With r2SCAN meta-GGA, we obtain for Np2PuS6 (Immm, #71) an energy of formation of -1.8 eV/atom.

With r2SCAN meta-GGA, we obtain for Ti3NbGe2C2 (P3m1, #156) an energy of formation of -0.8 eV/atom.

Calculations on NiPS (P21/c) with r2SCAN meta-GGA yield an energy of formation of -0.4 eV/atom.

With r²SCAN+U+rVV10, we obtain for AgCrF6 (P-1, #2) an energy of formation of -2.1 eV/atom.

With r²SCAN+U, we obtain for Li3Cr3SiO8 (R-3m, #166) an energy of formation of -2.5 eV/atom.

With r2SCAN meta-GGA, we obtain for YPt3Si (I4mm) an energy of formation of -1.2 eV/atom.

With r2SCAN meta-GGA, we obtain for ordered Sr0.1875Ca0.8125 (Amm2, #38) an energy of formation of 0.0 eV/atom.

With r2SCAN meta-GGA, we obtain for hexagonal perovskite Ba3MgRu2O9 an energy of formation of -2.3 eV/atom.

With r²SCAN+rVV10, we obtain for GdCl3 (Cmcm) an energy of formation of -2.7 eV/atom. As measured, GdCl3 (P63/m) has a formation enthalpy of -1005.3 kJ/mol (298 K).

With r2SCAN meta-GGA, we obtain for Ru3IrO8 (Immm) an energy of formation of -1.1 eV/atom.

Calculations on La5Y2Mg (Fmm2, #42) with r2SCAN meta-GGA yield an energy of formation of 0.0 eV/atom.

With r2SCAN meta-GGA, we obtain for Na2AlUS5 (Cmc2_1, #36) an energy of formation of -1.4 eV/atom.

Calculations on Ta6WAl (Pm-3, #200) with r2SCAN meta-GGA yield an energy of formation of -0.1 eV/atom.

Calculations on Ac2H2SeS (P-3m1, #164) with r2SCAN meta-GGA yield an energy of formation of -1.8 eV/atom.

Calculations on FrRb2Au3Sb2 (R-3m) with r²SCAN+rVV10 yield an energy of formation of -0.5 eV/atom.

With r²SCAN+rVV10, we obtain for Na2LiIBr6 (P1, #1) an energy of formation of -1.0 eV/atom.

Calculations on Ti4W2C3S3 (C2/c, #15) with r2SCAN meta-GGA yield an energy of formation of -1.0 eV/atom.

Calculations on Rb3CeF8 (I4/mmm, #139) with r2SCAN meta-GGA yield an energy of formation of -3.2 eV/atom.

Calculations on MgAgGa4 (F-43m, #216) with r2SCAN meta-GGA yield an energy of formation of 0.1 eV/atom.

Calculations on TaVMn2Fe2Ge2 (P-4m2, #115) with r2SCAN meta-GGA yield an energy of formation of -0.1 eV/atom.

With r2SCAN meta-GGA, we obtain for Zr3Rh2PdZnAl2 (Amm2, #38) an energy of formation of -0.8 eV/atom.

Calculations on La3NiGa10 (Pmmm) with r2SCAN meta-GGA yield an energy of formation of -0.7 eV/atom.

With r2SCAN meta-GGA, we obtain for PtRhF6 (P-1, #2) an energy of formation of -1.5 eV/atom.

Calculations on RbCoAsCl6 (C2, #5) with r²SCAN+U+rVV10 yield an energy of formation of -1.2 eV/atom.

With r2SCAN meta-GGA, we obtain for AuSn (P21/m) an energy of formation of -0.1 eV/atom. In experiments on AuSn (hexagonal, P63/mmc), the formation enthalpy is -30.5 kJ/mol, or -0.158 eV/atom (298 K).

Calculations on YNiAg (Cmcm) with r2SCAN meta-GGA yield an energy of formation of -0.3 eV/atom.

With r2SCAN meta-GGA, we obtain for U3MnSb5 (P63/mcm) an energy of formation of -0.6 eV/atom.

With r2SCAN meta-GGA, we obtain for YScPtGa (Amm2, #38) an energy of formation of -1.0 eV/atom.

With r2SCAN meta-GGA, we obtain for AgSbF4 (I4_1md, #109) an energy of formation of -2.0 eV/atom.

With r2SCAN meta-GGA, we obtain for KZnUN3 (P21/m) an energy of formation of -0.8 eV/atom.

Calculations on Au2SnSb (Pmmm) with r2SCAN meta-GGA yield an energy of formation of -0.1 eV/atom.

Calculations on CsK2I3 (Immm, #71) with r²SCAN+rVV10 yield an energy of formation of -1.7 eV/atom.